Relaxed structures from a DFT study of these cases:
- a 2-atom Au cluster on TiN(111), with a full layer of F in the places of the next N
- a single Au adatom on TiN(111), with a full layer of F in the places of the next N
- a 3-atom Au cluster on TiN(111), with a full layer of F in the places of the next N
- a 4-atom Au cluster on TiN(111), with a full layer of F in the places of the next N
- a 5-atom Au cluster on TiN(111), with a full layer of F in the places of the next N
- a 6-atom Au cluster on TiN(111), with a full layer of F in the places of the next N

They can include metastable forms and reference structures, such as a clean host or a free molecule. Learned potentials proposed many of the starting structures, and made any amorphous part.

A slab (Au5F12N36O12Ti48, net moment 0.4 μB), relaxed in PBEsol with the first 48 atoms held:
113
Lattice="10.3475 0 0 -5.1737 8.9612 0 0 0 27.9" pbc="T T F"
O 1.725 0 2
O 6.898 0 2
O -0.862 1.494 2
O 4.311 1.494 2
O 1.725 2.987 2
O 6.898 2.987 2
O -0.862 4.481 2
O 4.311 4.481 2
O -3.449 5.974 2
O 1.725 5.974 2
O -0.862 7.468 2
O 4.311 7.468 2
Ti 3.449 0 2.95
Ti 8.623 0 2.95
Ti 0.862 1.494 2.95
Ti 6.036 1.494 2.95
Ti -1.725 2.987 2.95
Ti 3.449 2.987 2.95
Ti 0.862 4.481 2.95
Ti 6.036 4.481 2.95
Ti -1.725 5.974 2.95
Ti 3.449 5.974 2.95
Ti -4.312 7.468 2.95
Ti 0.862 7.468 2.95
N 0 0 4.17
N 5.174 0 4.17
N 2.587 1.494 4.17
N 7.761 1.494 4.17
N 0 2.987 4.17
N 5.174 2.987 4.17
N -2.587 4.481 4.17
N 2.587 4.481 4.17
N 0 5.974 4.17
N 5.174 5.974 4.17
N -2.587 7.468 4.17
N 2.587 7.468 4.17
Ti 1.725 0 5.389
Ti 6.898 0 5.389
Ti -0.862 1.494 5.389
Ti 4.311 1.494 5.389
Ti 1.725 2.987 5.389
Ti 6.898 2.987 5.389
Ti -0.862 4.481 5.389
Ti 4.311 4.481 5.389
Ti -3.449 5.974 5.389
Ti 1.725 5.974 5.389
Ti -0.862 7.468 5.389
Ti 4.311 7.468 5.389
N 3.449 0 6.612
N 8.623 0 6.612
N 0.863 1.494 6.612
N 6.036 1.494 6.612
N -1.725 2.987 6.612
N 3.45 2.987 6.612
N 0.862 4.481 6.612
N 6.036 4.481 6.612
N -1.724 5.974 6.612
N 3.449 5.975 6.612
N -4.311 7.468 6.612
N 0.862 7.467 6.612
Ti -0.001 0 7.848
Ti 5.174 -0.001 7.849
Ti 2.587 1.494 7.85
Ti 0 2.987 7.849
Ti 5.174 2.987 7.849
Ti -2.586 4.481 7.849
Ti 2.587 4.48 7.848
Ti 2.587 7.468 7.85
Ti 7.761 1.494 7.851
Ti 0 5.975 7.851
Ti 5.174 5.974 7.85
Ti -2.585 7.467 7.85
N 6.898 0 9.05
N -0.863 1.494 9.049
N 4.312 1.494 9.05
N 1.726 2.986 9.048
N 4.313 4.481 9.05
N -3.449 5.975 9.05
N 4.31 7.468 9.048
N 1.726 0 9.05
N 6.899 2.987 9.051
N -0.861 4.481 9.051
N 1.724 5.975 9.051
N -0.862 7.466 9.052
Ti 3.452 -0.001 10.129
Ti 8.623 0 10.126
Ti 0.861 1.493 10.124
Ti 6.036 1.493 10.125
Ti -1.724 2.989 10.127
Ti 3.45 2.99 10.125
Ti 0.866 4.476 10.123
Ti 6.039 4.482 10.127
Ti -1.728 5.973 10.13
Ti 3.449 5.974 10.126
Ti 0.861 7.472 10.13
Ti 6.034 7.468 10.124
F -0.001 0.001 11.37
F 5.177 0.006 11.376
F 2.584 1.496 11.367
F 7.761 1.494 11.371
F 0.001 2.986 11.371
F 5.174 2.987 11.371
F 2.588 4.481 11.372
F 7.76 4.476 11.375
F 0.011 5.966 11.372
F 5.173 5.975 11.37
F -2.595 7.473 11.362
F 2.588 7.468 11.372
Au -0.979 6.023 14.065
Au -0.625 8.556 14.624
Au -2.082 4.45 15.853
Au -1.774 6.923 16.489
Au 3.782 0.453 16.986

A slab (Au6F12N36O12Ti48), relaxed in r2SCAN+rVV10 with the first 48 atoms held:
114
Lattice="10.3475 0 0 -5.1737 8.9612 0 0 0 27.9" pbc="T T F"
O 1.725 0 2
O 6.898 0 2
O -0.862 1.494 2
O 4.311 1.494 2
O 1.725 2.987 2
O 6.898 2.987 2
O -0.862 4.481 2
O 4.311 4.481 2
O -3.449 5.974 2
O 1.725 5.974 2
O -0.862 7.468 2
O 4.311 7.468 2
Ti 3.449 0 2.95
Ti 8.623 0 2.95
Ti 0.862 1.494 2.95
Ti 6.036 1.494 2.95
Ti -1.725 2.987 2.95
Ti 3.449 2.987 2.95
Ti 0.862 4.481 2.95
Ti 6.036 4.481 2.95
Ti -1.725 5.974 2.95
Ti 3.449 5.974 2.95
Ti -4.312 7.468 2.95
Ti 0.862 7.468 2.95
N 0 0 4.17
N 5.174 0 4.17
N 2.587 1.494 4.17
N 7.761 1.494 4.17
N 0 2.987 4.17
N 5.174 2.987 4.17
N -2.587 4.481 4.17
N 2.587 4.481 4.17
N 0 5.974 4.17
N 5.174 5.974 4.17
N -2.587 7.468 4.17
N 2.587 7.468 4.17
Ti 1.725 0 5.389
Ti 6.898 0 5.389
Ti -0.862 1.494 5.389
Ti 4.311 1.494 5.389
Ti 1.725 2.987 5.389
Ti 6.898 2.987 5.389
Ti -0.862 4.481 5.389
Ti 4.311 4.481 5.389
Ti -3.449 5.974 5.389
Ti 1.725 5.974 5.389
Ti -0.862 7.468 5.389
Ti 4.311 7.468 5.389
N 8.622 0.001 6.624
N 0.862 1.494 6.631
N 6.039 1.494 6.624
N 3.447 2.989 6.623
N 8.622 2.986 6.623
N 0.865 4.481 6.625
N 6.036 4.481 6.63
N -1.725 5.977 6.623
N 3.448 5.973 6.624
N -4.309 7.468 6.625
N 0.863 7.468 6.631
N -1.726 8.96 6.624
Ti 5.167 0.008 7.874
Ti 2.597 1.492 7.874
Ti 7.762 1.494 7.87
Ti -0.005 2.995 7.876
Ti 5.168 2.979 7.874
Ti -2.576 4.481 7.872
Ti 2.588 4.482 7.872
Ti -0.004 5.966 7.874
Ti 5.168 5.983 7.872
Ti -2.586 7.469 7.874
Ti 2.597 7.467 7.877
Ti 5.169 8.953 7.875
N 4.309 1.494 9.044
N -0.863 4.482 9.044
N 4.312 7.465 9.047
N 6.905 0.005 9.096
N 9.477 1.491 9.094
N 1.725 2.995 9.098
N 6.903 2.981 9.091
N 4.299 4.479 9.093
N -3.441 5.984 9.095
N 1.731 5.966 9.095
N -0.87 7.472 9.095
N -3.444 8.953 9.095
Ti 3.47 0.04 10.177
Ti 0.861 1.489 10.173
Ti 5.993 1.492 10.168
Ti 3.465 2.949 10.175
Ti -1.701 3.022 10.17
Ti 0.817 4.487 10.178
Ti 6.033 4.484 10.162
Ti -1.695 5.943 10.175
Ti 3.471 6.007 10.177
Ti 0.862 7.464 10.173
Ti 5.994 7.469 10.176
Ti 3.476 8.922 10.178
F 7.755 1.501 11.345
F 2.569 1.492 11.449
F 0.013 2.977 11.44
F 5.188 3.002 11.409
F 2.584 4.48 11.382
F 7.742 4.477 11.405
F 5.18 5.967 11.444
F -2.586 7.471 11.381
F 2.575 7.462 11.446
F 0.005 8.946 11.439
F 0.014 0.007 11.453
F 0.009 5.988 11.453
Au 8.496 0.333 14.182
Au 6.165 1.474 14.26
Au 3.921 2.78 14.286
Au 8.505 2.928 14.264
Au 6.076 4.228 14.319
Au -2.02 5.517 14.298

A slab (Au6F12N36O12Ti48), relaxed in r2SCAN+rVV10 with the first 48 atoms held:
114
Lattice="10.3475 0 0 -5.1737 8.9612 0 0 0 27.9" pbc="T T F"
O 1.725 0 2
O 6.898 0 2
O -0.862 1.494 2
O 4.311 1.494 2
O 1.725 2.987 2
O 6.898 2.987 2
O -0.862 4.481 2
O 4.311 4.481 2
O -3.449 5.974 2
O 1.725 5.974 2
O -0.862 7.468 2
O 4.311 7.468 2
Ti 3.449 0 2.95
Ti 8.623 0 2.95
Ti 0.862 1.494 2.95
Ti 6.036 1.494 2.95
Ti -1.725 2.987 2.95
Ti 3.449 2.987 2.95
Ti 0.862 4.481 2.95
Ti 6.036 4.481 2.95
Ti -1.725 5.974 2.95
Ti 3.449 5.974 2.95
Ti -4.312 7.468 2.95
Ti 0.862 7.468 2.95
N 0 0 4.17
N 5.174 0 4.17
N 2.587 1.494 4.17
N 7.761 1.494 4.17
N 0 2.987 4.17
N 5.174 2.987 4.17
N -2.587 4.481 4.17
N 2.587 4.481 4.17
N 0 5.974 4.17
N 5.174 5.974 4.17
N -2.587 7.468 4.17
N 2.587 7.468 4.17
Ti 1.725 0 5.389
Ti 6.898 0 5.389
Ti -0.862 1.494 5.389
Ti 4.311 1.494 5.389
Ti 1.725 2.987 5.389
Ti 6.898 2.987 5.389
Ti -0.862 4.481 5.389
Ti 4.311 4.481 5.389
Ti -3.449 5.974 5.389
Ti 1.725 5.974 5.389
Ti -0.862 7.468 5.389
Ti 4.311 7.468 5.389
N 3.448 0.002 6.624
N 0.865 1.494 6.624
N 6.037 1.494 6.629
N -1.726 2.989 6.624
N 3.449 2.987 6.623
N 0.863 4.481 6.629
N 6.038 4.481 6.624
N -1.726 5.973 6.623
N 3.448 5.976 6.624
N -4.311 7.468 6.629
N 0.864 7.468 6.624
N 3.449 8.959 6.623
Ti -0.004 0.006 7.874
Ti 2.589 1.496 7.869
Ti 7.769 1.492 7.87
Ti -0.004 2.983 7.873
Ti 5.169 2.993 7.875
Ti -2.586 4.482 7.873
Ti 2.594 4.48 7.874
Ti -0.006 5.98 7.87
Ti 5.171 5.969 7.873
Ti -2.58 7.467 7.874
Ti 2.588 7.469 7.872
Ti -0.003 8.956 7.872
N 1.729 0.008 9.092
N -0.861 1.491 9.059
N 4.308 1.497 9.087
N 1.73 2.986 9.089
N 6.903 2.99 9.091
N -0.872 4.48 9.087
N 4.311 4.481 9.06
N -3.445 5.97 9.091
N 1.725 5.979 9.091
N -0.866 7.468 9.059
N 4.305 7.469 9.089
N 1.729 8.953 9.088
Ti 8.637 0.023 10.174
Ti 0.838 1.502 10.17
Ti 6.038 1.487 10.168
Ti -1.706 2.96 10.171
Ti 3.464 3.009 10.175
Ti 0.852 4.48 10.168
Ti 6.009 4.482 10.172
Ti -1.709 5.996 10.174
Ti 3.465 5.953 10.172
Ti 0.829 7.469 10.171
Ti 6.034 7.468 10.168
Ti -1.705 8.947 10.17
F 0.017 0.007 11.423
F 5.179 0.008 11.442
F 2.587 1.495 11.401
F 7.753 1.494 11.441
F 0.004 2.995 11.442
F 5.191 2.968 11.421
F 2.561 4.485 11.419
F 7.766 4.467 11.381
F 0.004 5.968 11.444
F 5.179 5.983 11.417
F -2.589 7.485 11.42
F 2.572 7.466 11.381
Au 3.643 3.336 14.264
Au 5.936 4.55 14.292
Au -2.213 5.927 14.261
Au 3.55 5.929 14.292
Au 5.937 7.306 14.299
Au 3.645 8.521 14.261

A slab (Au6F12N36O12Ti48), relaxed in r2SCAN+rVV10 with the first 48 atoms held:
114
Lattice="10.3475 0 0 -5.1737 8.9612 0 0 0 27.9" pbc="T T F"
O 1.725 0 2
O 6.898 0 2
O -0.862 1.494 2
O 4.311 1.494 2
O 1.725 2.987 2
O 6.898 2.987 2
O -0.862 4.481 2
O 4.311 4.481 2
O -3.449 5.974 2
O 1.725 5.974 2
O -0.862 7.468 2
O 4.311 7.468 2
Ti 3.449 0 2.95
Ti 8.623 0 2.95
Ti 0.862 1.494 2.95
Ti 6.036 1.494 2.95
Ti -1.725 2.987 2.95
Ti 3.449 2.987 2.95
Ti 0.862 4.481 2.95
Ti 6.036 4.481 2.95
Ti -1.725 5.974 2.95
Ti 3.449 5.974 2.95
Ti -4.312 7.468 2.95
Ti 0.862 7.468 2.95
N 0 0 4.17
N 5.174 0 4.17
N 2.587 1.494 4.17
N 7.761 1.494 4.17
N 0 2.987 4.17
N 5.174 2.987 4.17
N -2.587 4.481 4.17
N 2.587 4.481 4.17
N 0 5.974 4.17
N 5.174 5.974 4.17
N -2.587 7.468 4.17
N 2.587 7.468 4.17
Ti 1.725 0 5.389
Ti 6.898 0 5.389
Ti -0.862 1.494 5.389
Ti 4.311 1.494 5.389
Ti 1.725 2.987 5.389
Ti 6.898 2.987 5.389
Ti -0.862 4.481 5.389
Ti 4.311 4.481 5.389
Ti -3.449 5.974 5.389
Ti 1.725 5.974 5.389
Ti -0.862 7.468 5.389
Ti 4.311 7.468 5.389
N 3.449 0.001 6.627
N 0.863 1.493 6.623
N 6.035 1.494 6.625
N -1.725 2.989 6.626
N 3.449 2.986 6.623
N 0.862 4.482 6.626
N 6.036 4.48 6.623
N -1.724 5.974 6.623
N 3.449 5.975 6.626
N -4.312 7.469 6.627
N 0.863 7.467 6.623
N 3.45 8.96 6.623
Ti -0.002 0.003 7.874
Ti 2.584 1.498 7.872
Ti 7.763 1.49 7.871
Ti 0.002 2.985 7.873
Ti 5.171 2.991 7.873
Ti -2.589 4.486 7.874
Ti 2.589 4.477 7.874
Ti -0.002 5.978 7.872
Ti 5.177 5.971 7.873
Ti -2.585 7.464 7.875
Ti 2.585 7.471 7.873
Ti 0.002 8.958 7.875
N 1.722 0.003 9.092
N 4.31 1.497 9.09
N 9.482 1.491 9.072
N 1.724 2.984 9.073
N 6.896 2.992 9.088
N -0.864 4.485 9.089
N 4.315 4.478 9.075
N -3.446 5.975 9.073
N 1.724 5.975 9.089
N -0.859 7.464 9.077
N 4.311 7.471 9.089
N 1.727 8.956 9.07
Ti 8.612 0.013 10.171
Ti 0.847 1.508 10.166
Ti 6.05 1.476 10.165
Ti 3.439 3.002 10.168
Ti 8.628 2.975 10.17
Ti 0.868 4.467 10.171
Ti 6.033 4.5 10.169
Ti -1.731 5.985 10.172
Ti 3.457 5.964 10.168
Ti 0.859 7.478 10.171
Ti 6.042 7.454 10.172
Ti -1.716 8.95 10.169
F 5.181 0.002 11.422
F 2.569 1.492 11.391
F 7.76 1.498 11.428
F -0.004 2.991 11.428
F 5.193 2.981 11.382
F -2.585 4.481 11.41
F 2.583 4.492 11.429
F -0.001 5.973 11.408
F 2.592 7.462 11.41
F -5.171 8.956 11.407
F 5.165 5.976 11.454
F -2.592 7.47 11.457
Au 3.826 2.076 14.008
Au -1.98 8.507 14.035
Au 4.562 4.573 14.079
Au 4.043 0.555 16.265
Au 4.769 3.232 16.291
Au 4.936 1.731 18.392

A slab (Au6F12N36O12Ti48), relaxed in RPBE with the first 48 atoms held:
114
Lattice="10.3475 0 0 -5.1737 8.9612 0 0 0 27.9" pbc="T T F"
O 1.725 0 2
O 6.898 0 2
O -0.862 1.494 2
O 4.311 1.494 2
O 1.725 2.987 2
O 6.898 2.987 2
O -0.862 4.481 2
O 4.311 4.481 2
O -3.449 5.974 2
O 1.725 5.974 2
O -0.862 7.468 2
O 4.311 7.468 2
Ti 3.449 0 2.95
Ti 8.623 0 2.95
Ti 0.862 1.494 2.95
Ti 6.036 1.494 2.95
Ti -1.725 2.987 2.95
Ti 3.449 2.987 2.95
Ti 0.862 4.481 2.95
Ti 6.036 4.481 2.95
Ti -1.725 5.974 2.95
Ti 3.449 5.974 2.95
Ti -4.312 7.468 2.95
Ti 0.862 7.468 2.95
N 0 0 4.17
N 5.174 0 4.17
N 2.587 1.494 4.17
N 7.761 1.494 4.17
N 0 2.987 4.17
N 5.174 2.987 4.17
N -2.587 4.481 4.17
N 2.587 4.481 4.17
N 0 5.974 4.17
N 5.174 5.974 4.17
N -2.587 7.468 4.17
N 2.587 7.468 4.17
Ti 1.725 0 5.389
Ti 6.898 0 5.389
Ti -0.862 1.494 5.389
Ti 4.311 1.494 5.389
Ti 1.725 2.987 5.389
Ti 6.898 2.987 5.389
Ti -0.862 4.481 5.389
Ti 4.311 4.481 5.389
Ti -3.449 5.974 5.389
Ti 1.725 5.974 5.389
Ti -0.862 7.468 5.389
Ti 4.311 7.468 5.389
N 8.621 0.003 6.657
N 0.863 1.494 6.666
N 6.038 1.494 6.658
N 3.448 2.99 6.658
N 8.622 2.985 6.657
N 0.865 4.481 6.658
N 6.036 4.481 6.666
N -1.726 5.976 6.657
N 3.448 5.973 6.658
N -4.309 7.468 6.658
N 0.862 7.468 6.666
N -1.726 8.959 6.658
Ti 5.168 0.008 7.923
Ti 2.597 1.493 7.922
Ti 7.761 1.494 7.923
Ti -0.005 2.995 7.924
Ti 5.169 2.98 7.924
Ti -2.577 4.481 7.923
Ti 2.588 4.481 7.925
Ti -0.005 5.966 7.921
Ti 5.168 5.983 7.922
Ti -2.587 7.468 7.926
Ti 2.596 7.468 7.924
Ti 5.169 8.954 7.923
N 4.312 1.494 9.12
N -0.863 4.48 9.12
N 4.311 7.469 9.119
N 6.903 0.008 9.174
N 9.477 1.494 9.172
N 1.728 2.995 9.174
N 6.902 2.981 9.173
N 4.303 4.481 9.172
N -3.445 5.981 9.174
N 1.729 5.968 9.173
N -0.871 7.469 9.172
N -3.445 8.954 9.173
Ti 3.471 0.039 10.273
Ti 0.862 1.493 10.269
Ti 5.994 1.494 10.273
Ti 3.471 2.949 10.273
Ti -1.704 3.023 10.273
Ti 0.817 4.484 10.273
Ti 6.034 4.482 10.27
Ti -1.7 5.938 10.273
Ti 3.473 6.011 10.273
Ti 0.86 7.467 10.269
Ti 5.991 7.468 10.273
Ti 3.472 8.926 10.274
F 7.761 1.494 11.523
F 2.586 4.482 11.523
F -2.587 7.469 11.522
F 0.007 0.01 11.595
F 2.574 1.493 11.594
F 0.008 2.978 11.592
F 5.179 2.998 11.59
F 7.749 4.482 11.588
F 0.007 5.985 11.597
F 5.179 5.967 11.596
F 2.575 7.467 11.591
F 0.005 8.95 11.592
Au 8.508 0.159 15.808
Au 6.161 1.388 15.879
Au 3.911 2.787 15.949
Au 8.596 2.806 15.895
Au 6.151 4.203 15.966
Au -1.861 5.453 15.981

A slab (Au6F12N36O12Ti48), relaxed in PBEsol with the first 48 atoms held:
114
Lattice="10.3475 0 0 -5.1737 8.9612 0 0 0 27.9" pbc="T T F"
O 1.725 0 2
O 6.898 0 2
O -0.862 1.494 2
O 4.311 1.494 2
O 1.725 2.987 2
O 6.898 2.987 2
O -0.862 4.481 2
O 4.311 4.481 2
O -3.449 5.974 2
O 1.725 5.974 2
O -0.862 7.468 2
O 4.311 7.468 2
Ti 3.449 0 2.95
Ti 8.623 0 2.95
Ti 0.862 1.494 2.95
Ti 6.036 1.494 2.95
Ti -1.725 2.987 2.95
Ti 3.449 2.987 2.95
Ti 0.862 4.481 2.95
Ti 6.036 4.481 2.95
Ti -1.725 5.974 2.95
Ti 3.449 5.974 2.95
Ti -4.312 7.468 2.95
Ti 0.862 7.468 2.95
N 0 0 4.17
N 5.174 0 4.17
N 2.587 1.494 4.17
N 7.761 1.494 4.17
N 0 2.987 4.17
N 5.174 2.987 4.17
N -2.587 4.481 4.17
N 2.587 4.481 4.17
N 0 5.974 4.17
N 5.174 5.974 4.17
N -2.587 7.468 4.17
N 2.587 7.468 4.17
Ti 1.725 0 5.389
Ti 6.898 0 5.389
Ti -0.862 1.494 5.389
Ti 4.311 1.494 5.389
Ti 1.725 2.987 5.389
Ti 6.898 2.987 5.389
Ti -0.862 4.481 5.389
Ti 4.311 4.481 5.389
Ti -3.449 5.974 5.389
Ti 1.725 5.974 5.389
Ti -0.862 7.468 5.389
Ti 4.311 7.468 5.389
N 3.449 0 6.612
N 8.623 0 6.612
N 0.862 1.493 6.613
N 6.036 1.494 6.612
N -1.725 2.987 6.612
N 3.449 2.987 6.612
N 0.862 4.481 6.612
N 6.036 4.481 6.613
N -1.724 5.974 6.611
N 3.449 5.974 6.612
N -4.312 7.468 6.612
N 0.863 7.468 6.613
Ti 7.761 1.493 7.849
Ti 0 2.987 7.85
Ti 5.173 2.987 7.849
Ti -2.586 4.482 7.85
Ti 2.587 4.48 7.849
Ti 5.174 5.974 7.85
Ti -2.587 7.467 7.848
Ti 2.588 7.468 7.849
Ti -0.001 0 7.85
Ti 5.174 0 7.85
Ti 2.587 1.494 7.85
Ti 0 5.974 7.85
N 6.899 0 9.049
N -0.862 1.492 9.05
N 1.724 2.987 9.049
N 4.311 4.48 9.05
N -3.448 5.974 9.048
N -0.862 7.468 9.05
N 1.724 0 9.05
N 4.311 1.494 9.052
N 6.898 2.987 9.05
N -0.862 4.482 9.053
N 1.724 5.974 9.05
N 4.312 7.467 9.053
Ti 8.622 0 10.126
Ti 0.861 1.496 10.124
Ti 6.037 1.492 10.124
Ti -1.723 2.986 10.125
Ti 3.447 2.989 10.126
Ti 0.863 4.479 10.125
Ti 6.036 4.483 10.124
Ti -1.726 5.976 10.125
Ti 3.449 5.972 10.125
Ti -4.309 7.465 10.124
Ti 0.863 7.47 10.124
Ti -1.724 8.96 10.124
F 2.585 1.492 11.381
F 7.76 1.494 11.369
F 0.004 2.987 11.38
F 5.174 2.987 11.367
F -2.587 4.48 11.367
F 2.585 4.481 11.383
F 0.002 5.976 11.379
F 5.171 5.978 11.38
F -2.586 7.47 11.384
F 2.588 7.465 11.381
F -5.171 8.959 11.38
F -0.002 8.958 11.379
Au 8.53 0.411 14.621
Au 6.199 1.524 14.678
Au 3.949 2.791 14.712
Au 8.503 2.994 14.657
Au 6.078 4.253 14.702
Au -2.047 5.569 14.67

A slab (Au6F12N36O12Ti48), relaxed in RPBE with the first 48 atoms held:
114
Lattice="10.3475 0 0 -5.1737 8.9612 0 0 0 27.9" pbc="T T F"
O 1.725 0 2
O 6.898 0 2
O -0.862 1.494 2
O 4.311 1.494 2
O 1.725 2.987 2
O 6.898 2.987 2
O -0.862 4.481 2
O 4.311 4.481 2
O -3.449 5.974 2
O 1.725 5.974 2
O -0.862 7.468 2
O 4.311 7.468 2
Ti 3.449 0 2.95
Ti 8.623 0 2.95
Ti 0.862 1.494 2.95
Ti 6.036 1.494 2.95
Ti -1.725 2.987 2.95
Ti 3.449 2.987 2.95
Ti 0.862 4.481 2.95
Ti 6.036 4.481 2.95
Ti -1.725 5.974 2.95
Ti 3.449 5.974 2.95
Ti -4.312 7.468 2.95
Ti 0.862 7.468 2.95
N 0 0 4.17
N 5.174 0 4.17
N 2.587 1.494 4.17
N 7.761 1.494 4.17
N 0 2.987 4.17
N 5.174 2.987 4.17
N -2.587 4.481 4.17
N 2.587 4.481 4.17
N 0 5.974 4.17
N 5.174 5.974 4.17
N -2.587 7.468 4.17
N 2.587 7.468 4.17
Ti 1.725 0 5.389
Ti 6.898 0 5.389
Ti -0.862 1.494 5.389
Ti 4.311 1.494 5.389
Ti 1.725 2.987 5.389
Ti 6.898 2.987 5.389
Ti -0.862 4.481 5.389
Ti 4.311 4.481 5.389
Ti -3.449 5.974 5.389
Ti 1.725 5.974 5.389
Ti -0.862 7.468 5.389
Ti 4.311 7.468 5.389
N 3.449 0.001 6.661
N 8.623 0 6.658
N 0.863 1.493 6.658
N 6.035 1.495 6.661
N -1.725 2.988 6.661
N 3.45 2.986 6.658
N 0.862 4.482 6.661
N 6.036 4.48 6.658
N -1.724 5.973 6.658
N 3.449 5.975 6.661
N -4.312 7.469 6.66
N 0.863 7.467 6.658
Ti -0.002 0.004 7.926
Ti 2.584 1.498 7.924
Ti 7.762 1.49 7.923
Ti 0.003 2.984 7.924
Ti 5.172 2.991 7.925
Ti -2.589 4.485 7.926
Ti 2.588 4.477 7.925
Ti -0.002 5.978 7.925
Ti 5.176 5.971 7.923
Ti -2.585 7.464 7.923
Ti 2.585 7.472 7.925
Ti 0.003 8.958 7.925
N 1.726 2.985 9.149
N -3.448 5.972 9.148
N 1.726 8.959 9.149
N 1.723 0.002 9.168
N -0.861 1.491 9.153
N 4.31 1.496 9.169
N 6.896 2.99 9.169
N -0.863 4.484 9.169
N 4.313 4.478 9.152
N 1.723 5.976 9.169
N -0.861 7.465 9.152
N 4.311 7.471 9.168
Ti 8.612 0.013 10.27
Ti 0.858 1.51 10.27
Ti 6.045 1.48 10.27
Ti -1.718 2.974 10.27
Ti 3.439 2.999 10.271
Ti 0.871 4.466 10.27
Ti 6.029 4.496 10.27
Ti -1.735 5.988 10.269
Ti 3.457 5.962 10.269
Ti -4.303 7.453 10.268
Ti 0.857 7.483 10.27
Ti -1.718 8.949 10.269
F 5.17 0.003 11.584
F 2.59 1.49 11.563
F 7.759 1.498 11.587
F -0.002 2.99 11.586
F 5.173 2.988 11.558
F -2.586 4.48 11.564
F 2.587 4.486 11.587
F 0 5.972 11.56
F 5.172 5.979 11.591
F -2.59 7.471 11.59
F 2.59 7.464 11.565
F -5.172 8.958 11.559
Au 3.677 1.906 15.469
Au -2.188 8.307 15.498
Au 4.425 4.445 15.629
Au 3.966 0.3 17.768
Au 4.741 3.009 17.835
Au 4.977 1.423 19.946

A slab (Au6F12N36O12Ti48), relaxed in PBEsol with the first 48 atoms held:
114
Lattice="10.3475 0 0 -5.1737 8.9612 0 0 0 27.9" pbc="T T F"
O 1.725 0 2
O 6.898 0 2
O -0.862 1.494 2
O 4.311 1.494 2
O 1.725 2.987 2
O 6.898 2.987 2
O -0.862 4.481 2
O 4.311 4.481 2
O -3.449 5.974 2
O 1.725 5.974 2
O -0.862 7.468 2
O 4.311 7.468 2
Ti 3.449 0 2.95
Ti 8.623 0 2.95
Ti 0.862 1.494 2.95
Ti 6.036 1.494 2.95
Ti -1.725 2.987 2.95
Ti 3.449 2.987 2.95
Ti 0.862 4.481 2.95
Ti 6.036 4.481 2.95
Ti -1.725 5.974 2.95
Ti 3.449 5.974 2.95
Ti -4.312 7.468 2.95
Ti 0.862 7.468 2.95
N 0 0 4.17
N 5.174 0 4.17
N 2.587 1.494 4.17
N 7.761 1.494 4.17
N 0 2.987 4.17
N 5.174 2.987 4.17
N -2.587 4.481 4.17
N 2.587 4.481 4.17
N 0 5.974 4.17
N 5.174 5.974 4.17
N -2.587 7.468 4.17
N 2.587 7.468 4.17
Ti 1.725 0 5.389
Ti 6.898 0 5.389
Ti -0.862 1.494 5.389
Ti 4.311 1.494 5.389
Ti 1.725 2.987 5.389
Ti 6.898 2.987 5.389
Ti -0.862 4.481 5.389
Ti 4.311 4.481 5.389
Ti -3.449 5.974 5.389
Ti 1.725 5.974 5.389
Ti -0.862 7.468 5.389
Ti 4.311 7.468 5.389
N 3.448 0.001 6.614
N 8.624 -0.001 6.61
N 0.863 1.493 6.611
N 6.035 1.494 6.613
N -1.725 2.989 6.613
N 3.449 2.986 6.611
N 0.862 4.482 6.613
N 6.036 4.48 6.611
N -1.724 5.974 6.611
N 3.449 5.975 6.614
N -4.312 7.469 6.614
N 0.863 7.467 6.611
Ti 2.585 1.497 7.849
Ti 7.763 1.49 7.847
Ti 0.002 2.985 7.849
Ti 5.171 2.99 7.849
Ti 2.589 4.477 7.85
Ti -0.002 5.979 7.848
Ti 5.177 5.971 7.849
Ti 2.586 7.472 7.849
Ti -0.001 0.003 7.85
Ti -2.589 4.486 7.85
Ti -2.586 7.464 7.851
Ti 0.002 8.958 7.85
N 9.485 1.492 9.042
N 1.725 2.985 9.043
N 4.314 4.479 9.045
N -3.447 5.974 9.044
N -0.86 7.466 9.046
N 1.726 8.958 9.04
N 1.722 0.001 9.061
N 4.31 1.496 9.059
N 6.896 2.991 9.056
N -0.864 4.485 9.057
N 1.724 5.975 9.056
N 4.313 7.47 9.058
Ti 8.614 0.012 10.125
Ti 0.852 1.507 10.124
Ti 6.047 1.48 10.124
Ti -1.719 2.977 10.125
Ti 3.44 3 10.124
Ti 0.868 4.469 10.125
Ti 6.033 4.495 10.126
Ti -1.73 5.984 10.127
Ti 3.455 5.965 10.124
Ti 0.859 7.478 10.125
Ti 6.041 7.455 10.129
Ti -1.717 8.952 10.126
F 5.18 0 11.38
F 2.577 1.495 11.361
F 7.762 1.497 11.383
F -0.004 2.991 11.384
F 5.185 2.984 11.355
F -2.584 4.48 11.369
F 2.585 4.491 11.385
F 0 5.973 11.367
F 5.165 5.971 11.405
F -2.588 7.473 11.414
F 2.59 7.465 11.368
F 5.174 8.958 11.366
Au 3.793 2.026 14.201
Au -2.022 8.479 14.208
Au 4.489 4.515 14.307
Au 3.999 0.504 16.441
Au 4.714 3.154 16.494
Au 4.876 1.649 18.582
